First-principles data

Formula; Symmetry; Functional; Result
FeTi6N4; Cmcm; HSE06; theoretical VBM–CBM gap 0.00 eV
CaGa2I6 (calcium gallium iodide); #146; r2SCAN+rVV10; "E_above_hull 0.0 meV per atom; cohesive energy of the solid 2.85 eV atom⁻¹; density 4.37 g cm⁻³; formation energy E_f calculated with spin–orbit coupling (SOC) -0.950 eV atom⁻¹"
Sc6AuSe3S2; #12; r²SCAN; "elastic tensor component C11 151 GPa; elastic tensor component C12 50.4 GPa; elastic tensor component C13 59.6 GPa; elastic tensor component C22 151 GPa; elastic tensor component C23 59.9 GPa; elastic tensor component C33 133 GPa"
Y4RuCu2In intermetallic; #166; r²SCAN; "Vzz(Ru) 4.54 ×10²¹ V/m²; η of the EFG at Ru 0.00; Ru NQCC (absolute value) 50.5 MHz; highest Ru NQR frequency 15.2 MHz; Vzz(Cu) -0.63 ×10²¹ V/m²; η of the EFG at Cu 0.00"
SrGeP2O8; #15; r²SCAN; energy offset between the first and second valence bands 0.00 eV
Sc3TaO7 (scandium tantalum oxide); #63; r²SCAN; "Vzz(Ta) 38.9 ×10²¹ V/m²; η of the EFG at Ta 0.21; Ta NQCC (absolute value) 2982 MHz; highest Ta NQR frequency 636 MHz"
InSiO3; #162; r²SCAN; "number of 2p electrons per oxygen atom in filled states 5.0; VBM-referenced center of mass of the occupied O 2p partial DOS -3.21 eV"
CaPt(PO4)2; P-3; r²SCAN; "electron effective mass for density of states calculations 16 m_e; effective density of states in the conduction band at 300 K 1.6e+21 cm⁻³; CB1–CB2 separation 0.00 eV; mh 4.4 m_e; hole density-of-states effective mass 8.5 m_e; valence-band effective DOS at 300 K 6.2e+20 cm⁻³"
SrAu2O4 (strontium gold oxide); #88; r²SCAN; "shortest Au–O bond length 2.01 Å; shortest Sr–O bond length 2.61 Å"
Sn4AuTe2Se; #10; r2SCAN+rVV10; "optical absorption per unit volume of a small spherical particle in water between 400 and 700 nm 11 μm²/μm³; optical absorption per unit volume of a small spherical particle in water between 700 and 1350 nm 3.5 μm²/μm³"
FeVSe4 (iron vanadium selenide); #8; HSE06; theoretical VBM–CBM gap 0.00 eV
NaLuZn2F8 (sodium lutetium zinc fluoride); #97; r²SCAN; "E_above_hull 48 meV per atom; cohesive energy of the solid 4.51 eV atom⁻¹; density 5.54 g cm⁻³"